- Cs2Tl2NiPdSe4 [Pmm2, No. 25]: DFT-r2SCAN formation energy -0.7 eV per atom